Compound, Symmetry, System, Method, Result, experiment
Pt₂TaSe₃Te₃, "Cm, No. 8", -, r2SCAN, unit-cell edge length a 19.16 Å; unit-cell parameter b 3.781 Å; lattice parameter c 6.600 Å; mass density 8.274 g/cm3; average nearest-neighbor distance ⟨d_NN⟩ 2.577 Å; interaxial angle β in the conventional cell 90.37 degrees, -
Na3Sn2F6Cl, R-3c, "Pb substituting for Na (site 2 of 2), 1 in 6", r2SCAN, unit-cell edge length a 5.859 Å; lattice parameter c 42.32 Å; average of the 6 shortest interatomic distances from the doping site 2.624 Å; relative change in volume per atom 1.995 %, -
AlScY₂N₄, "C2/m, No. 12", "Ti on the Y site, 1 in 8", r2SCAN, unit-cell edge length a 10.68 Å; unit-cell parameter b 3.236 Å; lattice parameter c 5.648 Å; average of the 6 shortest interatomic distances from the doping site 2.174 Å; relative change in volume per atom -1.981 %, -
Si₇C, "Pm, No. 6", -, r2SCAN, unit-cell edge length a 6.038 Å; unit-cell parameter b 3.624 Å; lattice parameter c 6.337 Å, -
monoclinic BiBaO₃, "C2/m, No. 12", "Mn on the Bi site (site 1 of 2), 1 in 6", PBEsol, unit-cell edge length a 10.47 Å; unit-cell parameter b 6.022 Å; lattice parameter c 6.052 Å; average of the 6 shortest interatomic distances from the doping site 1.960 Å; relative change in volume per atom -5.112 %, -
Ni₃S₄, "Fd3̄m, No. 227", -, r2SCAN, unit-cell edge length a 9.386 Å, a = 9.48 Å
NaO₂Br, "P2₁/c, No. 14", -, r2SCAN, unit-cell edge length a 4.333 Å; unit-cell parameter b 11.21 Å; lattice parameter c 6.323 Å, -
AlIn₅PSb₅, "P1, No. 1", -, PBEsol, unit-cell edge length a 4.502 Å; unit-cell parameter b 8.993 Å; lattice parameter c 10.01 Å, -
Ni₃CoFe₄, "I4/mmm, No. 139", -, PBEsol, unit-cell edge length a 4.965 Å; lattice parameter c 6.982 Å, -
In₆P₅As, "Pm, No. 6", "S on the P site (site 2 of 5), 1 in 10", r2SCAN, unit-cell edge length a 7.321 Å; unit-cell parameter b 4.222 Å; lattice parameter c 10.31 Å; average of the 4 shortest interatomic distances from the doping site 2.651 Å; relative change in volume per atom 1.425 %, -
MgKCl₃, "P4/mbm, No. 127", -, r2SCAN, unit-cell edge length a 6.909 Å; lattice parameter c 5.061 Å, -
Zn₆CdSe₃Te₄, "Cm, No. 8", -, r2SCAN, unit-cell edge length a 7.324 Å; unit-cell parameter b 4.228 Å; lattice parameter c 24.41 Å, -